{"formula": "perovskite CaTiO3 with 1 Pb for Ca in 8 formula units", "case": "stress-free, space group Pm, pseudocubic axes a ≤ b ≤ c", "xc": "r²SCAN+rVV10", "remark": "not checked against measurements; the perovskite cell's tilts and polarity may come from its cation order", "average M–X–M angle between connected octahedra [deg]": 156.0, "greatest deviation of any interaxial angle from 90° [deg]": 0.7}
{"formula": "cubic CaF2", "case": "Pt interstitial", "xc": "r²SCAN with HSE06 band edges", "remark": "a lower state may be missing; the guest may have taken a host atom's site; a further charge may be stable; the carriers may be the host's own; a charge may not be stable", "maximum stable charge state, q_max [e]": 4}
{"formula": "Ru(0001), with a quarter layer of O in hcp hollows (2×2)", "case": "band of the umbrella of CH3 bonded to Si (3 modes per cell) at the reacting site after the step SiMe3(NMe2) → SiMe3* + NMe2*, 1.0 nm² cell", "xc": "r²SCAN+rVV10", "remark": "such values missed their lab check in r2SCAN+rVV10; the product may have lower forms", "intensity-weighted centroid of the harmonic frequencies [cm-1]": 1264, "harmonic band position after H → D exchange [cm-1]": 999}
{"formula": "N on O's site near the interface of SiO2 on the polar faces of GaN", "case": "1.2 Å into the amorphous SiO2 from interface 2, the N face, (000-1), of GaN against SiO2, at a site bonded to 2 Si", "xc": "HSE", "remark": "one site in one model", "spin-only total magnetic moment of the supercell, charge state 0 [μB]": 1, "distance from the N atom to its nearest bonded neighbor, Si, in the 0 charge state [Å]": 1.733, "IAO-based partial atomic charge on N at total charge 0 [e]": -1.11, "maximum Hirshfeld spin moment on a single atom (N), charge state 0 [μB]": 0.70}
{"formula": "amorphous In-Zn mixed oxide with a molar In-to-Zn ratio of 2:1", "case": "O vacancy with one H 3.3 Å away (charge 0; as H on metal; the missing O was bonded to 1 In and 2 Zn; the metals nearest to the vacant site are In at 2.0 Å, In at 2.0 Å, In at 2.6 Å, In at 2.7 Å and In at 3.8 Å)", "xc": "r²SCAN", "remark": "not checked against measurements; a learned potential made the glass; it may ionize in a larger cell; this form is never the stable one in HSE06", "overall ESR hyperfine broadening from In, Ga and H nuclei (standard deviation σ) [mT]": 227.8, "square root of the second central moment of the full EPR spectrum due to In, Ga and H hyperfine interactions without the nucleus contributing most [mT]": 134.5, "effective fraction of the ~170-atom cell over which the spin is delocalised (participation ratio)": 0.068}
{"formula": "solid Os(C16H20) (C16H20 has SMILES CC(C)(c1ccc[cH-]1)C(C)(C)c1ccc[cH-]1)", "case": "hypothetical molecular crystal built by substitution into the Ru analogue's structure, P21/c, 12 f.u. per primitive cell", "xc": "r²SCAN+rVV10//rev-vdW-DF2", "remark": "the same calculation in rev-vdW-DF2 missed its lab check on differences between like compounds", "static sublimation energy without vibrational contributions [kJ mol⁻¹]": 119.1, "heat of sublimation at 298 K (approximated as static energy − 2RT) [kJ mol⁻¹]": 114.2}
{"formula": "Si-I", "case": "Si interstitial neighboring a substitutional Bi impurity, total magnetization (μB): 1 for q = +2, 0 for q = +1, metastable minimum for q = +1", "xc": "HISS", "remark": "one charge is never the lowest (negative U); it has rearranged away from the named sites; the pair isn't bound at some charges; such barriers missed their lab check, and real ones can be far lower", "non-radiative electron-capture barrier by Marcus theory, starting from charge state +2 [eV]": 0.25, "Marcus barrier for hole capture in charge state +1 [eV]": 0.12}
{"formula": "monoclinic ZrO2", "case": "H interstitial neighboring Ta substituting for Zr, charge +1, spin 1/2, about C1 symmetry, nucleus: H with 1 O at 0.98 Å and 1 Ta at 2.36 Å, part of the defect, 2.36 Å from the atom with the most spin", "xc": "HSE", "remark": "this charge is never the stable one", "smallest-magnitude principal value of the ¹H hyperfine tensor [MHz]": 14.4, "¹H A-tensor principal component of second-largest magnitude [MHz]": 15.2, "strongest principal component of the ¹H hyperfine interaction [MHz]": 28.8}
{"formula": "a free-standing (101) film of 8 cation layers cut from polar orthorhombic (Pca21) HfO2", "case": "polar axis c, at -1.5% biaxial strain, with 1 × (OH⁻ added on the positive face and H⁺ added on the negative face) per 35 Å² cell", "xc": "r²SCAN on r²SCAN+rVV10 geometries", "remark": "not checked against measurements; the bare film is only metastable", "ΔE_rxn per pair of charges added to the faces (clean-slab reference, H2O consumed, exothermic if negative) [eV]": -3.781}
{"formula": "Au on Ta's site in amorphous Ir45Ta55", "case": "mean over sites", "xc": "r²SCAN", "remark": "not checked against measurements; a learned potential made the glass; only 2 sites gave a value", "substitution energy with bulk Au and bulk Ta as reference states [eV]": 0.97}
{"formula": "clean Ge(001)-(2×1)", "case": "neutral Te atom on Ge's site, 1.28 nm² simulation cell", "xc": "r²SCAN+rVV10", "remark": "includes a rearrangement of the surface", "average bond length between Te in the outermost atomic layer and its host neighbors [Å]": 2.73}
{"formula": "bilayer of WSiGeN4 (N-Ge-N-W-N-Si-N from the bottom) on WSiGeN4 (N-Si-N-W-N-Ge-N from the bottom) in AbBcBbA CbBaBbC stacking", "case": "stacking listed bottom to top, anions in uppercase", "xc": "HSE06 on r²SCAN+rVV10 geometries", "remark": "not checked against measurements", "VBM at Γ relative to the vacuum level above [eV]": -5.250, "contribution of layer 1 from the bottom to the valence band maximum [%]": 50, "contribution of layer 2 from the bottom to the valence band maximum [%]": 50, "energy of the conduction band bottom at K with the top-side vacuum level set to zero [eV]": -3.128, "layer 1 contribution to the CBM (layers counted from the bottom) [%]": 50, "layer 2 contribution to the CBM (layers counted from the bottom) [%]": 50}